Simulation summary

formula, system, functional, remark, "log₁₀ of the reaction probability per gas-surface collision at 300 °C, without blocking by the layer"
decomposition of surface-bound N2H4 to surface-bound NH2NH and H on Mo(110) with 6.2 coadsorbed I atoms per nm², lateral cell area: 1.12 nm², harmonic transition-state theory on RPBE//rev-vdW-DF2, any barrier to entering the layer is left out, -11.0
Ni(iPr-amd)2* → Ni(CH3CH(CH3)NC(CH3)NC(CH3)CH3)(iPr-amd)* + H* on Al/Ni-terminated NiAl(110) at a C2H5 precoverage of 4.9 nm⁻², "1.64 nm² cell, iPr-amd: N,N'-diisopropylacetamidinate", harmonic transition-state theory on RPBE//rev-vdW-DF2, "the barrier may be too high, as the path starts above the reactants' lowest state; may be too fast, as any rise to the separated fragments isn't counted", -34.4